First-principles data

compound	space group	system	theory	remark	result
CaAg$_2$TeSe$_4$(110) surface	Imma	thickness t = 5.7 Å	r2SCAN+rVV10	-	calculated E$_g$ 0.99 eV
RhPt(10-11) surface	R-3m	thickness t = 9.4 Å	WC	doubtful: it includes the strain energy of another functional's geometry	specific surface energy 2.51 J/m2